## Cs5Nb2S4Br9 (Immm, #71)
PBEsol+DMFT results
largest lasting moment of a d shell in the paramagnet: 0.000 μB
largest instantaneous moment of a d shell: 1.593 μB

## Mn2IrSi (F-43m, #216)
PBEsol+DMFT results
largest lasting moment of a d shell in the paramagnet: 2.950 μB
largest instantaneous moment of a d shell: 3.227 μB

## ZrNbTe4 (P-3m1)
PBEsol+DMFT results
largest lasting moment of a d shell in the paramagnet: 0.279 μB
largest instantaneous moment of a d shell: 1.792 μB

## ZnSc2Ni (P4/mmm, #123)
PBEsol+DMFT results
largest lasting moment of a d shell in the paramagnet: 0.053 μB
largest instantaneous moment of a d shell: 1.020 μB
mass enhancement of the quasiparticles: 1.081

## TiRePd5Cu (Immm)
PBEsol+DMFT results
largest lasting moment of a d shell in the paramagnet: 0.563 μB
largest instantaneous moment of a d shell: 1.669 μB
mass enhancement of the quasiparticles: 1.183

## CrPt5, (010)-oriented film, thickness of about 12 Å, with substitution of the outermost Pt by Ni
PBEsol+DMFT results
largest lasting moment of a d shell in the paramagnet: 3.423 μB
largest instantaneous moment of a d shell: 3.692 μB

## FeCoPd2 (100) (I4/mmm, #139), 3.7 Å thick
PBEsol+DMFT results
largest lasting moment of a d shell in the paramagnet: 2.918 μB
largest instantaneous moment of a d shell: 3.004 μB

## MnZnGa4O8 (F-43m)
PBEsol+DMFT results
largest lasting moment of a d shell in the paramagnet: 4.836 μB
largest instantaneous moment of a d shell: 4.852 μB

## L12 TaRh3, Al_Rh defect, doped with 16.7% aluminum
PBEsol+DMFT results
largest lasting moment of a d shell in the paramagnet: 0.056 μB
largest instantaneous moment of a d shell: 1.251 μB

## NbSn3S8 (P2/m, #10)
PBEsol+DMFT results
largest lasting moment of a d shell in the paramagnet: 0.234 μB
largest instantaneous moment of a d shell: 1.659 μB
mass enhancement of the quasiparticles: 1.164

## CsInVCl6 (P312, #149), Va_Cl× defect, 27-atom simulation cell
PBEsol+DMFT results
remark: not the ground state
largest lasting moment of a d shell in the paramagnet: 2.943 μB
largest instantaneous moment of a d shell: 3.044 μB

## Mg2MnSe3 (Imm2), (100) surface, 8.4 Å film
PBEsol+DMFT results
remark: not the ground state
largest lasting moment of a d shell in the paramagnet: 4.832 μB
largest instantaneous moment of a d shell: 4.849 μB

## FeCo5 (010) (Cmmm, #65), 5.3 Å thick
PBEsol+DMFT results
largest lasting moment of a d shell in the paramagnet: 2.205 μB
largest instantaneous moment of a d shell: 2.566 μB

## cubic perovskite BaFeO3
PBEsol+DMFT results
largest lasting moment of a d shell in the paramagnet: 3.756 μB
largest instantaneous moment of a d shell: 3.919 μB

## MnFeCo3Pd3 (C2/m, #12)
PBEsol+DMFT results
largest lasting moment of a d shell in the paramagnet: 3.680 μB
largest instantaneous moment of a d shell: 3.805 μB

## Sc2Mn3Ge (10-10) (P63/mmc, #194), 8.5 Å thick
PBEsol+DMFT results
largest lasting moment of a d shell in the paramagnet: 3.212 μB
largest instantaneous moment of a d shell: 3.410 μB